Computed values

Formula & System & Functional & Remark & Result \\
\hline
OSG network (SiCOH) of composition Si32C16O48H32 whose bridging units are 25% CH2 & reaction Si-C + HBr → Si-Br + H-C of one molecule with one Si-C bond, for one 1.87 Å Si–C bond selected for low transition-state energy, attacked Si coordinated by 2 O and 2 C, leaving C by 2 H and 2 Si, at 109°, 110° and 111° to the breaking bond & r2SCAN+rVV10 & the glass is a bond-switching model; the highest of 2 saddles; rough, as the saddle's unstable mode wasn't resolved & zero-point correction to the transition-state energy (relative to the free gas and the empty glass) 0.09 eV \\
non-crystalline HfAl2O5 & reaction Hf-O + H2 → Hf-H + H-O of one molecule with one Hf-O bond, one typical site: 2.11 Å bond, attacked Hf with 7 O neighbors, leaving O with 2 Al and 1 Hf neighbors, angles to the bond 100° and 101° & r2SCAN+rVV10 & a learned potential made the glass; other bonds change too; the attacked bond doesn't fully break & zero-point correction to the transition-state energy (relative to the free gas and the empty glass) 0.19 eV; zero-point correction to the reaction energy (from the free gas and the empty glass) 0.27 eV \\
hydrogenated amorphous silicon (a-Si:H) containing 10% hydrogen (H12Si108 supercell) & reaction Si-Si + CH3OH → Si-OCH3 + H-Si of one molecule with one Si-Si bond, at a 2.38 Å bond chosen as representative, where the Si under attack is bound to 4 Si and the departing Si to 4 Si, the latter's back bonds at 96°, 110° and 131° to the bond & r2SCAN+rVV10 & a learned potential made the glass; other bonds change too; some cells of the glass have a lower form; the highest of 2 saddles & zero-point correction to the transition-state energy (relative to the free gas and the empty glass) -0.14 eV \\
silicon oxycarbide (amorphous, 9 at% C, 0 at% H, model formula Si42C10O64) & reaction Si-C + HBr → Si-Br + H-C of one molecule with one Si-C bond, at a representative 1.85 Å Si–C bond, with the attacked Si coordinated by 3 O and 1 C, and the leaving C by 4 Si at 106°, 114° and 122° to that bond & r2SCAN+rVV10 & the glass is a bond-switching model; the highest of 3 saddles; rough, as the saddle's unstable mode wasn't resolved; a higher saddle may lie on the way; the search may have missed a lower form & zero-point correction to the transition-state energy (relative to the free gas and the empty glass) 0.11 eV \\
amorphous LaAlO3 & reaction La-O + H2 → La-H + H-O of one molecule with one La-O bond, at one 2.64 Å bond picked as typical, with the attacked La bonded to 7 O, and the leaving O to 2 Al and 1 La at angles of 92° and 113° to the bond & r2SCAN+rVV10 & a learned potential made the glass; other bonds change too; the attacked bond doesn't fully break & zero-point correction to the transition-state energy (relative to the free gas and the empty glass) 0.14 eV; zero-point correction to the reaction energy (from the free gas and the empty glass) 0.24 eV \\
non-crystalline MgSiO3 & reaction Si-O + H2 → Si-H + H-O of one molecule with one Si-O bond, at one 1.65 Å bond between the attacked Si (bonded to 4 O) and the leaving O (bonded to 1 Si and 2 Mg, at 93° and 113° to the bond), selected for its low transition state & r2SCAN+rVV10 & a learned potential made the glass; other bonds change too; the highest of 2 saddles; rough, as the saddle's unstable mode wasn't resolved & zero-point correction to the transition-state energy (relative to the free gas and the empty glass) 0.23 eV \\
non-crystalline In2O3 & reaction In-O + H2 → In-H + H-O of one molecule with one In-O bond, one site picked for a low TS, d(In–O) = 2.13 Å, CN(attacked In) = 5 O, CN(leaving O) = 4 In, ∠In–O–In = 102°, 112°, 141° to the bond & r2SCAN+rVV10 & a learned potential made the glass; other bonds change too; reducing the cations instead may be far more favourable; includes a lasting rearrangement of the glass & zero-point correction to the transition-state energy (relative to the free gas and the empty glass) 0.15 eV; zero-point correction to the reaction energy (from the free gas and the empty glass) 0.17 eV \\
silicon-rich hydrogenated amorphous silicon nitride (SiN:H) with 13% H (modelled as Si52N56H16) & reaction Si-H + H2 → Si-H + H2 of one molecule with one Si-H bond, at one 1.48 Å bond picked as typical, with the attacked Si bonded to 1 H and 3 N, and the leaving H to 1 Si & r2SCAN+rVV10 & the glass is a bond-switching model; other bonds change too & zero-point correction to the transition-state energy (relative to the free gas and the empty glass) 0.11 eV \\